* Cu6CoSnS8 in F-43m: r2SCAN meta-GGA μ0M 0.063 T, P(EF) 15 %
* NbCoRuSn in F-43m: r2SCAN meta-GGA μ0M 0.38 T
* ZnCrVO4 in Imma: r2SCAN+U μ0M 0.16 T
* NiRh3Ir3 in P63/m: r2SCAN meta-GGA μ0M 0.26 T, P(EF) 6 %
* Cu3CoCr8Se16 in P-4m2: r2SCAN meta-GGA μ0M 0.40 T, P(EF) 53 %
* BaSrScO4 in I4mm: r2SCAN meta-GGA μ0M 0.11 T, P(EF) -100 %
* K3LaF7 in Cm: r2SCAN meta-GGA μ0M 0.056 T, P(EF) -100 %
* Co2NiIr2 in P-1: r2SCAN meta-GGA μ0M 1.03 T, P(EF) -21 %
* SrSnVF6 in P-31c: r2SCAN+U μ0M 0.24 T
* MnAmS3 in Pnma: r2SCAN meta-GGA μ0M 1.22 T, P(EF) 100 %
* LiCl2F8 in C2/c: r2SCAN+rVV10 μ0M 0.081 T, P(EF) -100 %
* K2PaU2S6 in C2/m: r2SCAN+rVV10 μ0M 0.26 T
* Eu2PdAuIn4 in Amm2: r2SCAN meta-GGA μ0M 0.87 T, P(EF) 38 %
* Ba6As3O in Cmc21: r2SCAN+rVV10 μ0M 0.027 T, P(EF) 71 %
* TaNb2Fe8Al in P3m1: r2SCAN meta-GGA μ0M 1.16 T, P(EF) 28 %
* Ti5FeSb2 in I4/mcm: r2SCAN meta-GGA μ0M 0.21 T, P(EF) 17 %
* LuNiO3 in Imma: r2SCAN+U μ0M 0.22 T, P(EF) 100 %
* Ti3CrRh2 in P4/mmm: r2SCAN meta-GGA μ0M 0.065 T, P(EF) -27 %
* Mn20Si12C in P2/m: r2SCAN meta-GGA μ0M 1.53 T, P(EF) -21 %
* Sc5In4 in P63/mcm: r2SCAN meta-GGA μ0M 0.054 T, P(EF) 18 %
* Cs2YPuSe4 in P2/m: r2SCAN+rVV10 μ0M 0.22 T
* VMnCo2 in P4/mmm: r2SCAN meta-GGA μ0M 0.94 T, P(EF) -88 %
* TiFe2Ir in P4/mmm: r2SCAN meta-GGA μ0M 1.05 T, P(EF) -83 %
* MnTeSe4 in P2/m: r2SCAN+rVV10 μ0M 0.24 T, P(EF) 85 %